First-principles data

formula  symmetry  method  result
CaC2-type barium peroxide  -  r2SCAN  V$_{zz}$ at the Ba nucleus -1.24 ×10²¹ V/m²; EFG asymmetry parameter η at the Ba site 0.00; magnitude of e²qQ/h at the Ba site 7.10 MHz; highest zero-field quadrupole resonance frequency of the Ba nuclei 3.55 MHz; V$_{zz}$ at the O nucleus 29.3 ×10²¹ V/m²; EFG asymmetry parameter η at the O site 0.00
CaHf$_{2}$P$_{3}$  P$\bar{3}$m1  r2SCAN  bare Drude plasma energy 3.88 eV; smallest eigenvalue of the unscreened plasma frequency tensor 2.23 eV; lowest plasmon excitation energy 18.15 eV; solar absorptance α$_{s}$ (opaque) 57 %; T$_{vis}$ of a 10 nm film 49 %; spectral width of the indefinite-permittivity range 0.23 eV
Ba$_{8}$As$_{3}$PBr$_{4}$  R$\bar{3}$m  r2SCAN+rVV10  in-plane (ab) electron effective mass 0.47 m_e; effective mass of electrons along the crystallographic c axis 0.46 m_e
Hf2MnPd  P4/mmm  r2SCAN  bare Drude plasma energy 4.74 eV; smallest eigenvalue of the unscreened plasma frequency tensor 4.46 eV; lowest plasmon excitation energy 13.51 eV; solar absorptance α$_{s}$ (opaque) 45 %; T$_{vis}$ of a 10 nm film 23 %; spectral width of the indefinite-permittivity range 0.00 eV
Pa2F9  I-43m  r2SCAN  E$_{f}$ -4.1 eV atom⁻¹
WNi$_{5}$Rh$_{2}$  C2/m  r2SCAN  shortest Ni–Ni bond length 2.52 Å; shortest Ni–Rh bond length 2.54 Å; shortest W–Rh bond length 2.56 Å
VCoRuIr  Pmmm  r2SCAN  Co spin moment magnitude (with SOC) 1.24 μ_B
C$_{15}$H$_{14}$O$_{5}$  P2$_{1}$  r2SCAN+rVV10 shifted to the HSE06 gap  refractive index n (λ → ∞) 1.68; ion-clamped dielectric constant 2.82; n at 589 nm 1.72; static electronic birefringence 0.116; birefringence value (Δn) at λ = 589 nm 0.132; Abbe number (ν$_{d}$) 24